Simulation summary

crystal  symmetry  case  theory  remark  result  observed
tetragonal CaAg6Sb2  P4/mmm  -  HSEsol+SOC  -  calculated electronic band gap 0.00 eV  -
trigonal ScYAl2O6  P-3m1  -  SevenNet-l3i5+D3(BJ) (machine-learned potential)  without LO-TO splitting  highest phonon wavenumber at q = 0 (without LO–TO splitting) 769 cm-1  -
MnCrF6  R-3  -  r2SCAN-L  -  D(E) averaged from about 0.2 eV below to about 0.2 eV above EF 0.679 states/eV per atom; spin polarization near EF 100 %; largest on-site spin moment 3.771 Bohr magnetons  -
Ge2Si2C  Imm2  -1.2% biaxial strain in the (100) plane  GFN1-xTB (tight binding)  -  mean atomic volume 18.1 Å^3/atom  -
B2 CoFe  Pm-3m  +1.5% biaxial strain in the (110) plane  LDA+SOC  -  magnetization M 2.18 μB per atom  unstrained CoFe (CuZn type, Pm-3m): saturation moment per atom = 2.35 μB (0 K, ordered state)
monoclinic Au6CuAl2  C2/m  (001)-plane biaxial strain: +3.6%, cell clamped out of plane  r2SCAN meta-GGA  -  mean nearest-neighbour distance 2.634 Å; shortest Al–neighbor distance in the first coordination shell 2.580 Å; largest Al–ligand distance in the first coordination shell 3.248 Å  -
triclinic ordered Zn0.4Cd0.6Se0.1S0.1Te0.8  P1  (001) plane strained biaxially by +1%  Stillinger-Weber (force field)  -  strain energy 1.520 meV atom⁻¹; half-trace of the in-plane stress tensor (compression negative) 0.810 GPa  -
hexagonal Ru9Pt  P-6m2  +5.4% shear deformation between [1-100] and [11-20]  DFT (PBEsol)  -  D(E) averaged from about 0.2 eV below to about 0.2 eV above EF 0.852 states/eV per atom; strain energy 23.53 meV atom⁻¹; stress in shear 10.47 GPa  -
rhombohedral boron monoselenide  R-3m  -  PBEsol+D3  -  calculated minimum direct band gap 2.931 eV  -
tetragonal CrPt2Cd  P4/mmm  -  HISS  -  mean atomic volume 15.8 Å^3/atom  -
monoclinic InAl2N2Sb  Cm  -  r2SCAN meta-GGA  -  volumetric mass density 4.833 g/cc; mean nearest-neighbour distance 2.042 Å; lattice parameter a 11.05 Å; cell parameter along the b axis 3.278 Å; lattice constant c 6.358 Å; interaxial angle β in the conventional cell 108.0 degrees  -
LaCoInGaBi  P1  -  PET-OMat-S (machine-learned potential)  -  transverse acoustic velocity vT in polycrystalline form 1.515 km s⁻¹; Debye temperature derived from elastic moduli 172.9 K  -
tetragonal LuNiGa5  P4/mmm  -  HSE06 hybrid DFT  -  mean atomic volume 16.9 Å^3/atom  -
tetragonal TaCoCu2Al4  P4/mmm  -  MS-PBEl  doubtful  largest on-site spin moment 1.134 Bohr magnetons  -
monoclinic ordered In0.4Al0.2Ga0.4P0.8As0.2  Cm  uniaxially strained by -2.4% along [100]  PET-OMat-S (machine-learned potential)  -  strain energy 4.718 meV atom⁻¹; axial stress under uniaxial loading (tensile positive) -2.703 GPa  -
trigonal ordered GaP0.5As0.25Sb0.25  P3m1  -  WC  doubtful: it includes the strain energy of another functional's geometry  enthalpy of formation -0.24 eV atom⁻¹  -
rhombohedral Cs3MoO3H3  R3  uniaxially strained by +1% along [1-100]  DFT (PBEsol)  doubtful  hole conductivity effective mass (directional harmonic mean) 9.044 m_e  -
orthorhombic Sc2TaFe  Imm2  -  HSE06 hybrid DFT  -  compression modulus 118 GPa  -
trigonal TlHgSbBr6  P312  -  PET-OMAD-S (machine-learned potential)  -  Hill-averaged shear modulus GH 4.47 GPa; E_Hill 12.30 GPa; elastic stiffness c11 28.64 GPa; elastic stiffness c12 17.86 GPa; elastic stiffness c13 12.69 GPa; elastic stiffness c33 16.45 GPa  -
tetragonal CrSn2O6  P42/mnm  uniaxially strained by -1.6% along [110]  r2SCAN meta-GGA  -  mean atomic volume 11.1 Å^3/atom  -
Li2BaCrO4  I-42m  -  AM05+U  -  mean atomic volume 13.0 Å^3/atom  -
rhombohedral ordered Ge1.5Si0.5C3  R3m  -  HSE06 hybrid DFT  doubtful: it includes the strain energy of another functional's geometry  enthalpy of formation 0.87 eV atom⁻¹  -
HgMgSeTe  Pmn21  -  DFT (PBEsol)  -  electron effective mass m* 0.07 m_e  -
LuPd3  Pm-3m  -  DFT (PBEsol)  -  elastic stiffness c44 89.42 GPa; Poisson's ratio (Voigt–Reuss–Hill average) 0.313; polycrystalline longitudinal sound velocity 4.426 km s⁻¹; transverse acoustic velocity vT in polycrystalline form 2.310 km s⁻¹; Debye temperature derived from elastic moduli 303.9 K  -
LuTaN2O  P21/c  -  MACE-MPA-0 (machine-learned potential)  without LO-TO splitting  highest phonon wavenumber at q = 0 (without LO–TO splitting) 890 cm-1  -
W2Mo5  I4/mmm  -  DFT (PBEsol)  without LO-TO splitting  highest phonon wavenumber at q = 0 (without LO–TO splitting) 256 cm-1  -
anti-Ruddlesden–Popper Ca4Bi2O  -  uniaxially strained by +1.5% along [100]  DFT (PBEsol)  -  mean atomic volume 26.0 Å^3/atom  -
cubic HfFe2  Fd-3m  -  r2SCAN meta-GGA  -  mean atomic volume 14.4 Å^3/atom  -
tetragonal BePb3S4  I-42m  -  vdW-DF2  -  hole conductivity effective mass (directional harmonic mean) 0.547 m_e  -
tetragonal ordered Mg0.2Cd0.8Se  I-4  -  GW (G0W0@PBE)  -  calculated electronic band gap 1.89 eV  -
monoclinic Ag4CuNiSn2  Pm  uniaxially strained by -0.5% along [100]  r2SCAN meta-GGA  -  D(E) averaged from about 0.2 eV below to about 0.2 eV above EF 0.341 states/eV per atom  -
Ru3RhCo6  P3m1  -  DFT (PBEsol)  doubtful  calculated electronic band gap 0.00 eV  -